DFT results

## AlMn₃NbHf (space group No. 186), (112̄0) face
r2SCAN meta-GGA results
E_surf: 2.2 J/m²

## HgCdO2 (space group Pnnm), (121) surface
r2SCAN+rVV10 results
E_surf: 0.8 J/m²

## GaAsSe (space group No. 55), (100) face
r2SCAN meta-GGA results
E_surf: 0.0 J/m²

## TiO₂ (space group No. 5), (111) face
r2SCAN meta-GGA results
E_surf: 0.8 J/m²
measured: TiO2 (rutile, P42/mnm): mean surface energy = 2.2 J/m² (calorimetry)

## GaCo₆Ta (space group No. 225), (111) face
r2SCAN meta-GGA results
E_surf: 2.0 J/m²

## L12 CrPt3 (space group Pm-3m), (110) surface
r2SCAN meta-GGA results
E_surf: 2.2 J/m²

## Nb2Fe (space group I4/mmm), (102) surface
r2SCAN meta-GGA results
E_surf: 2.5 J/m²

## PtSnSe3 (space group Pnma), (101) surface
r2SCAN+rVV10 results
E_surf: 0.3 J/m²